Computed values

Pb3Mg2Sn3S8 (Cm, #8) by PBEsol => a-axis length 26.58 Å, lattice parameter b 3.999 Å, cell parameter along the c axis 6.920 Å, crystal density 5.815 g/cc, mean nearest-neighbour (NN) spacing 2.781 Å, β angle of the conventional unit cell 95.07 °
HfWSi (Pnma), Ga substituting for W, 1 in 8 by r²SCAN => a-axis length 6.839 Å, lattice parameter b 3.556 Å, cell parameter along the c axis 8.117 Å, average distance from the dopant site to its 6 nearest neighbors 2.647 Å, relative change in volume per atom 0.066 %
CaPd2Sn (P63/mmc), Ge substituting for Sn, 1 in 8 by r²SCAN => a-axis length 4.541 Å, cell parameter along the c axis 9.267 Å, average distance from the dopant site to its 6 nearest neighbors 2.624 Å, relative change in volume per atom -0.848 %
Cd2SPo (I-42d, #122) by HSE06 => a-axis length 6.329 Å, cell parameter along the c axis 12.51 Å, crystal density 6.173 g/cc, mean nearest-neighbour (NN) spacing 2.657 Å, minimum interatomic distance 2.574 Å
SiC (Amm2) by HSE06 => a-axis length 3.081 Å, lattice parameter b 6.282 Å, cell parameter along the c axis 8.948 Å
BaNiO2 (Cmcm), Si substituting for Ni, 1 in 8 by HSE06 => a-axis length 5.771 Å, lattice parameter b 9.260 Å, cell parameter along the c axis 4.719 Å, average distance from the dopant site to its 4 nearest neighbors 1.732 Å, relative change in volume per atom 0.101 %
Ta3CrC4 (P4/mmm, #123), vanadium atom occupying a Cr lattice site, 1-in-4 replacement by PBEsol => a-axis length 3.106 Å, cell parameter along the c axis 8.705 Å, average distance from the dopant site to its 6 nearest neighbors 2.179 Å, relative change in volume per atom 0.026 %
Sr2HfS4 (Pbam, #55) by HSE06 => a-axis length 7.334 Å, lattice parameter b 11.94 Å, cell parameter along the c axis 3.990 Å, crystal density 4.581 g/cc, mean nearest-neighbour (NN) spacing 2.658 Å, minimum interatomic distance 2.507 Å